First-principles data

| Formula | Space group | System | Functional | Remark | Result |
|---|---|---|---|---|---|
| reaction Ru(PF3)5(g) + 15 chd(g) → Ru(s) + 15 C6H6(g) + 5 PH3(g) + 15 HF(g) | - | chd: 1,3-cyclohexadiene | r2SCAN+rVV10//rev-vdW-DF2 | this method missed its lab check, putting depositions too far uphill | ΔE_el for the reaction 8.57 eV; reaction free energy ΔG(T = 200 °C, p_i = 1 bar for each gas) -5.90 eV; reaction free energy ΔG(T = 300 °C, p_i = 1 bar for each gas) -8.50 eV; reaction free energy ΔG(T = 400 °C, p_i = 1 bar for each gas) -11.12 eV |
| reaction RhF6(g) + B2H6(g) → Rh(s) + 2 BF3(g) + 3 H2(g) | - | - | optB88-vdW//rev-vdW-DF2 | this method missed its lab check, putting depositions too far uphill | ΔE_el for the reaction -13.47 eV; reaction free energy ΔG(T = 200 °C, p_i = 1 bar for each gas) -15.53 eV; reaction free energy ΔG(T = 300 °C, p_i = 1 bar for each gas) -15.90 eV; reaction free energy ΔG(T = 400 °C, p_i = 1 bar for each gas) -16.27 eV |
| Ta | Im-3m | Bi on Ta's site at the top of the slip by 1/2[1-11] on (110) | r2SCAN meta-GGA | - | Q_Bader(Bi), site nearest the fault plane -0.86 e; nearest-neighbour distance of Bi at the site closest to the fault plane 2.933 angstrom; net atomic charge of Bi from Bader analysis, far from the fault -0.85 e; Bi nearest-neighbour distance far from the fault plane 2.967 angstrom; ΔV_rel at a site remote from the fault plane 6.1 Å^3 |
| V_O near the m-HfO₂(001)/a-SiO₂ interface | - | 0.2 Å into the monoclinic HfO2 from interface 1, at a site bonded to 2 Hf + 1 Si | TASK | one site in one model; the defect moves or rebonds away from this site; the same calculation in HSE06 missed its lab check | defect level (+2/0) measured from the valence band edge of monoclinic HfO₂ 4.63 eV |
| Si(CH₃)₃(OC(CH₃)(CHC(CH₃)(O)))* dissociation to CH₃* + Si(CH₃)₂(OC(CH₃)(CHC(CH₃)(O)))* on the (110) facet of molybdenum | - | - | harmonic transition-state theory on RPBE//rev-vdW-DF2 | it probably has a faster way to split; only an estimate, as no saddle converged | lg(k_fwd/s⁻¹) at 200 °C 7.5; lg(k_fwd/s⁻¹) at 300 °C 8.3; lg(k_fwd/s⁻¹) at 400 °C 8.8; log10 of the site-normalized backward rate constant in s⁻¹ at unit coverages, 300 °C 4.2; log10 of the fraction of gas-phase collisions with the surface that lead to reaction at 300 °C -6.5 |
| gaseous In(C5Me5)⁺ | - | doublet, cation of: (pentamethylcyclopentadienyl)indium | ωB97X-D3(BJ) | - | zero-point energy 5.991 eV |
| (0001)-oriented crystalline SiO₂ (α-quartz) with 9.7 geminal surface hydroxyls per nm² | - | O atom (bonded to O and Si of the surface) of adsorbed atomic O, coverage 0.70 × 10¹⁴ cm⁻² | PBEsol ΔSCF on r2SCAN+rVV10 geometries | its lab check passed, but had no case like this; at best metastable, as a reacted form is lower; a bond of the surface opens; less sure, as electrons probably drifted into a level that the hole pulls down | O 1s core-level binding energy (CLBE, from the surface's pre-adsorption vacuum level, aligned to one measured peak) 538.94 eV; ΔE_B(O 1s) relative to the substrate line 0.96 eV |
| H-terminated Si(100)-(2×1), one H per surface dimer atom | - | reaction Ru(PhEt)(Et-chd) → Ru(PhEt)* + Et-chd (Ru(PhEt)(Et-chd) = (1-ethyl-1,4-cyclohexadiene)(ethylbenzene)ruthenium), surface cell area 1.18 nm² | HSE06-D3(BJ)//r2SCAN+rVV10 | not checked against measurements; other bonds change too | ΔE, separated reactants → separated products -0.81 eV |
| amorphous InGaZnO4 (cooled at 270 K/ps) | - | O atom (neighbours Zn at 1.98 Å (which has 6 O), Zn at 2.00 Å (4 O), In at 2.17 Å (5 O), In at 2.18 Å (6 O)), defect-free, quenched sample 7 | r2SCAN ΔSCF | not checked against measurements; a learned potential made the glass | core-electron binding energy shift ΔCEBE of O 1s from the O mean in the defect-free film -0.01 eV |
| adlayer of Cp on Si-terminated HfSi(210) (axes b < c < a) | - | supercell area of 2.14 nm² | rev-vdW-DF2 | - | Φ at 0.5 adsorbates per nm² 4.26 eV; mean atoms-in-molecules (Bader) net charge per adsorbate at 0.5 per square nanometre -0.51 e; Φ at 0.9 adsorbates per nm² 4.14 eV; mean atoms-in-molecules (Bader) net charge per adsorbate at 0.9 per square nanometre -0.52 e; Φ at 1.4 adsorbates per nm² 4.08 eV; mean atoms-in-molecules (Bader) net charge per adsorbate at 1.4 per square nanometre -0.53 e |
| non-crystalline In–Ga–Zn oxide with [In]:[Ga]:[Zn] = 1:3:6 | - | O atom (of a hydroxyl; neighbours Ga at 2.06 Å (which has 5 O), Zn at 2.07 Å (4 O), In at 2.36 Å (5 O); H at 0.976 Å; 0.98 Å from the defect) at an O vacancy holding two H (charge +2; as one H on metal and a hydroxyl; the missing O was bonded to 1 In, 1 Ga and 1 Zn; nearest metals Ga at 2.1 Å, Zn at 2.5 Å, In at 2.7 Å, Zn at 3.3 Å and Ga at 3.5 Å) | r2SCAN ΔSCF | a learned potential made the glass; without the cell's charged background, about 0.2 eV higher per unit of positive charge | core-electron binding energy shift ΔCEBE of O 1s from the O mean in the defect-free film 1.44 eV |
| gas-phase reaction cyclo[C(CH2CH3)(SiCl3)CHCHCHCH] → cyclo[C(CHCH3)CHCHCHCH] + SiHCl3 | - | - | optB88-vdW//PBE0-D3(BJ) | not checked against measurements | Δ_rH(298 K) 101.4 kJ/mol |
| AlCl₃ + SiH₂I₂ → AlCl₂I + SiH₂ClI (gas-phase ligand exchange) | - | - | PBE0-D3(BJ)//ωB97X-D3(BJ) | not checked against measurements | singlet TS enthalpy relative to isolated reactants (T = 298 K) 23.0 kJ/mol |
| gaseous BHMeCl | - | name: chloro(methyl)borane | r2SCAN-D4//ωB97X-D3(BJ) | - | adiabatic ionization energy 10.34 eV |
| Cu(100) with 3.9×10¹⁴ cm⁻² F adsorbed on the terrace | - | etch step *CuF + *F → CuF2(g) (the Cu is an adatom, and takes F from the terrace), 1.01 nm² supercell | r2SCAN+rVV10 | not checked against measurements; a higher saddle may lie on the way; the open-shell product is less sure | effective barrier including desorption, defined as the largest rise from any state to a later state 3.42 eV |
| Zr(NMe2)4 adsorbed on fluorinated monoclinic HfO2(-111), with 18.3 F per nm² | - | molecularly adsorbed at 0.76 per nm² | r2SCAN+rVV10 | the surface is metastable, as it has a lower form; a bond of the surface opens | min. d(Zr–F), adsorbate Zr to surface F 2.26 angstrom; min. d(N–Hf), adsorbate N to surface Hf 2.19 angstrom; largest-magnitude change in Zr-N bond length on adsorption (signed) 0.351 angstrom; largest-magnitude change in C-N bond length on adsorption (signed) 0.038 angstrom; largest-magnitude change in C-H bond length on adsorption (signed) -0.013 angstrom |
| amorphous Ga2O3 | - | O atom (of a hydroxyl; neighbours Ga at 1.87 Å (which has 4 O), Ga at 1.95 Å (5 O); H at 1.002 Å; 1.0 Å from the defect) at interstitial H (charge +1; as a hydroxyl; nearest metals Ga at 2.4 Å, Ga at 2.4 Å, Ga at 2.7 Å, Ga at 2.7 Å and Ga at 2.7 Å) | LAK with a full core hole on r2SCAN geometries | such values missed their lab check; a learned potential made the glass | shift in the O K-edge absorption threshold with respect to the same atom without the defect 2.05 eV; O K-edge absorption centroid shift relative to the same atom without the defect 0.97 eV |
| hydrogen-free silicon oxycarbide glass with 9 atomic percent carbon (simulated as Si₄₂C₁₀O₆₄) | - | reaction Si-O + HCl → Si-Cl + H-O of one molecule with one Si-O bond, one 1.68 Å bond chosen for a low-energy final state, first coordination shell 3 O + 1 C around the attacked Si and 2 Si around the leaving O, whose bond angle is 125° | r2SCAN+rVV10 | this method missed its lab check on reaction energies; the glass is a bond-switching model | Δ_rE relative to the infinitely separated molecule and glass, negative if exoergic -1.05 eV |
| the gas-phase dissociative ionization e⁻ + AlCl2(NiPr2) → AlCl(NiPr2) + Cl⁺ + 2 e⁻ | - | - | PBE0-D3(BJ)//ωB97X-D3(BJ) | not checked against measurements | reaction threshold energy from thermochemistry at 0 K 17.94 eV |
| interstitial Sc in amorphous Si₃N₄ | - | total charge +1, E_F halfway between the band edges, sample mean over cells with the metal at each cell's lowest-energy site | PBEsol on r2SCAN geometries | not checked against measurements; a learned potential made the glass; the guest binds to a flaw of the glass in some cells; the glass settled further in some cells | solution energy with respect to elemental bulk Sc -1.97 eV; solution energy relative to an isolated Sc atom -6.50 eV |
| aqueous conversion of [Pb(H2O)6]²⁺ (pentagonal pyramidal, singlet) to [Pb(H2O)5]²⁺ (square pyramidal, singlet) | - | reaction balanced with liquid water | ωB97M-V/SMD//B3LYP-D4 with 12 explicit outer waters and a learned potential's vibrations | not checked against measurements; unsure by about 10 kJ/mol | standard Gibbs energy change at 25 °C 2.0 kJ/mol |
| α-AlF₃(011̄2) with an added AlF₃ monomer | - | reaction AlH2* + F* + SiH4(g) → AlH3* + SiH3F(g) at the added Al atom (originally bonded to 5 F), 1.92 nm² supercell | RPBE//r2SCAN+rVV10 | not checked against measurements; a state may be metastable | reaction energy of the ligand uptake step 0.98 eV |
| reaction in water of the HF₂⁻ anion with the silicon nitride model compound Si(NHSiH₃)₂(NH₂)-NHSiH₃ to break the Si–N bond | - | plus 3 explicit H2O, etchant conc. 1 M, proceeding associatively | r2SCAN-D4/SMD//B3LYP-D4 | this method missed its lab check; in ωB97M-V/SMD it lies below a neighboring minimum, so is no barrier from that side | Gibbs free energy of TS3 (H transfer) relative to the separated reactants at 25 °C 25.0 kJ/mol |
| rock-salt MgO with 4 Be for Mg in 16 formula units | - | one quasi-random cell, (111) film at -2% biaxial strain, space group P1 | DFT (PBEsol) | not checked against measurements; for one orientation of the dopants | lowest Γ-point optical phonon frequency (32-atom cell, no LO-TO splitting) 142 1/cm; Gamma-point frequency of the top optical branch (32-atom cell, nonanalytic term omitted) 996 1/cm |